First-principles data

Ba3Pt in Cmmm, (130) surface; r2SCAN (remark: perhaps lowered by a distortion); surface energy γ 0.31 J m⁻²
(310)-oriented Ta5Ga3 surface in #140; r2SCAN; surface energy γ 2.53 J m⁻²
(110)-oriented Co21Ga2B6 surface in #225; r2SCAN; surface energy γ 2.49 J m⁻²
(010)-oriented SrLa2Al2O7 surface in #63; r2SCAN; surface energy γ 0.88 J m⁻²
(121)-oriented Ag2BeSiSe4 surface in #82; r2SCAN+rVV10; surface energy γ 0.55 J m⁻²
(01-1)-oriented Hf2MoO6 surface in #2; r2SCAN+rVV10; surface energy γ 1.12 J m⁻²
(211)-oriented BiIn3Se2 surface in #139; RPBE; surface energy γ 0.11 J m⁻²
wurtzite HgTe in P63mc, (21-30) surface; r2SCAN+rVV10 (remark: perhaps lowered by a distortion); surface energy γ 0.22 J m⁻²
(101)-oriented Cu16InB15Se32 surface in #82; r2SCAN; surface energy γ 0.42 J m⁻²
(10-17)-oriented CdIBr surface in #160; r2SCAN+rVV10; surface energy γ 0.24 J m⁻²
ScSbTe3 in R3m, (01-18) surface; r2SCAN+rVV10; surface energy γ 0.46 J m⁻²
(110)-oriented Ba2AgZn3 surface in #69; r2SCAN; surface energy γ 0.57 J m⁻²
Mg16HfTi7O32 in C2, (22-1) surface; r2SCAN; surface energy γ 1.20 J m⁻²
BaZnS2 in Pnma, (012) surface; r2SCAN; surface energy γ 0.51 J m⁻²
SrMg3Cd12Te16 in I-43m, (321) surface; r2SCAN (remark: perhaps lowered by a distortion); surface energy γ 0.39 J m⁻²
(0001)-oriented ZrSn2 surface in #180; r2SCAN; surface energy γ 1.29 J m⁻²
(101)-oriented Sr2Ga surface in #62; r2SCAN+rVV10; surface energy γ 0.47 J m⁻²
(210)-oriented ZrAuZn2 surface in #225; r2SCAN; surface energy γ 1.32 J m⁻²
(114)-oriented AuBe8Ge7As16 surface in #82; r2SCAN; surface energy γ 0.88 J m⁻²
(011)-oriented RhSe2Cl7 surface in #14; r2SCAN+rVV10; surface energy γ 0.12 J m⁻²
(010)-oriented CdBeS2 surface in #33; r2SCAN+rVV10; surface energy γ 0.62 J m⁻²
(112)-oriented LuNiBC surface in #129, nonmagnetic calculation; r2SCAN; surface energy γ 2.17 J m⁻²
(10-11)-oriented delta3-molybdenum mononitride surface; r2SCAN+rVV10; surface energy γ 2.72 J m⁻²
(101)-oriented ottemannite ditin trisulfide surface; r2SCAN+rVV10; surface energy γ 0.29 J m⁻²